Calculated properties

crystal	system	functional	remark	result
unsupported 4-cation-layer HfO₂ (101) slab cleaved from the tetragonal P42/nmc phase	pristine surface, indexed using lattice parameters 3.6, 3.6 and 5.2 Å	HSE06 on r²SCAN+rVV10 geometries	not checked against measurements; the k-mesh can miss a band edge	electron affinity (from the bulk band edge, mean of both faces) 2.11 eV
free-standing (111) slab of polar orthorhombic (Pca21) ZrO₂ with 5 cation layers	P ∥ c, 6 H₂O(ads) per face, 46 Å² cell	one-shot HSE06 on r²SCAN+rVV10 orbitals and geometries	not checked against measurements; some molecules are loosely bound and turn easily; sensitive to the arrangement of H; the k-mesh can miss a band edge	electron affinity (from the bulk band edge, polarization's positive face) 0.22 eV; electron affinity (from the bulk band edge, polarization's negative face) 2.96 eV
free-standing (1̄11) slab of monoclinic (P21/c) Hf₀.₅Zr₀.₅O₂ with 3 cation layers	Hf/Zr/Hf/Zr plane sequence, bare faces	one-shot HSE06 on r²SCAN+rVV10 orbitals and geometries	not checked against measurements; the k-mesh can miss a band edge	electron affinity (from the bulk band edge, mean of both faces) 2.49 eV